With HSE06, we obtain for C14 HfAl2 a volume of 17.1 Å³ per atom.